First-principles data

| compound | symmetry | system | theory | remark | result | measured |
|---|---|---|---|---|---|---|
| lead platinum tungsten oxide PbPtWO6 | P312, #149 | - | LDA | - | bulk elastic modulus 110 GPa | - |
| intermetallic MgYAgCu | F-43m, #216 | - | LAK | - | volume per atom 21 Å³ per atom | - |
| ZrTi3C2S2 | P3m1, #156 | - | LDA | - | formation energy from the elements -1.5 eV atom⁻¹ | - |
| Mg3BN3 | P6_3/mmc, #194 | - | revM06 | - | calculated minimum direct band gap 4.285 eV | - |
| Ba2SiGeO6 | P2_1, #4 | - | GW (G0W0 from r²SCAN) | - | calculated band-gap energy 6.5 eV | - |
| Ba2ScAuO6 | Fm-3m | - | AM05 | - | calculated band-gap energy 1.3 eV | - |
| Zn2PBr | I-42d | - | PET-OMat-S (machine-learned potential) | - | formation energy from the elements -0.5 eV atom⁻¹ | - |
| intermetallic WNi3 | P6_3/mmc, #194 | - | r2SCAN | - | volume per atom 12 Å³ per atom | - |
| mercury tin lead arsenide Hg2SnPbAs4 | I-42m, #121 | - | AM05 | - | DOS within ~0.2 eV of E_F 0.181 states/eV per atom | - |
| platinum lithium boride Pt2LiB | P-3m1, #164 | - | HSE06 | - | formation energy from the elements -0.4 eV atom⁻¹ | - |
| BaAsO3 | Fm-3m, #225 | - | SevenNet-l3i5 (machine-learned potential) | - | formation energy from the elements -1.8 eV atom⁻¹ | - |
| potassium zinc lead oxide K2ZnPbO4 | P2/m, #10 | - | SevenNet-l3i5 (machine-learned potential) | - | formation energy from the elements -1.2 eV atom⁻¹ | - |
| In2Al4P3Sb3 | P3m1, #156 | -2% biaxial strain in the (11-20) plane | PBEsol | without LO-TO splitting | highest-frequency Γ mode without LO–TO splitting 444 cm-1 | - |
| intermetallic Zr2AuGa | Cmmm, #65 | - | PET-OMat-S (machine-learned potential) | - | polycrystalline shear modulus in the Voigt-Reuss-Hill approximation 41.18 GPa; Young's modulus (Voigt–Reuss–Hill average) 110.3 GPa; Hill-averaged Poisson ratio 0.339; polycrystalline longitudinal elastic wave velocity v_l 4.188 km/s; v_t (polycrystal) 2.068 km/s; Debye temperature from elastic wave velocities 257.4 K | - |
| Sn5GeSi4C2 | Cm, #8 | -2% biaxial strain in the (001) plane | PBEsol | without LO-TO splitting | highest-frequency Γ mode without LO–TO splitting 803 cm-1 | - |
| intermetallic HfPdAgCd | F-43m, #216 | - | HSE06 | - | bulk elastic modulus 128 GPa | - |
| hafnium gallium nitride Hf2GaN | R3m, #160 | - | PBEsol | - | ρ(300 K) 22 μΩ cm | - |
| Y2PdAg | P4/mmm | +2% biaxial strain in the (110) plane, other dimensions held | optPBE-vdW | doubtful | Fermi-surface average of v_F 4.524 10⁵ m/s; E(ε) − E(0) 9.006 meV per atom | - |
| indium gallium aluminum arsenide In3GaAlAs5 | Cm, #8 | - | HSE06 | - | electron band mass 0.05 m0 | - |
| CaPtSiGe2 | I4mm | - | PBEsol | - | bulk elastic modulus 99 GPa | - |
| intermetallic Mo3In | P4/mmm, #123 | - | PBEsol | - | direction-averaged ρλ 14.99 10⁻¹⁶ Ω m²; ρ_0λ within the basal plane 13.30 10⁻¹⁶ Ω m²; (ρλ)_c 20.09 10⁻¹⁶ Ω m²; Hill-averaged Poisson ratio 0.319; polycrystalline longitudinal elastic wave velocity v_l 5.339 km/s; v_t (polycrystal) 2.753 km/s | - |
| 3R-GaSe | - | -1% uniaxial strain along [1-100] | rVV10 | without LO-TO splitting | highest-frequency Γ mode without LO–TO splitting 288 cm-1 | unstrained GaSe (γ, R3m): highest zone-centre phonon 307.4 cm⁻¹ (single crystal, 298 K, A1 mode, Raman scattering) |
| Ruddlesden–Popper Sr3Ti2O7 | I4/mmm, #139 | +0.75% shear strain between [100] and [001] | r2SCAN | - | E(ε) − E(0) 0.188 meV per atom; shear stress τ 0.623 GPa | - |
| Pd5GeSi4 | P4/mmm | - | PBEsol | without LO-TO splitting | highest-frequency Γ mode without LO–TO splitting 315 cm-1 | - |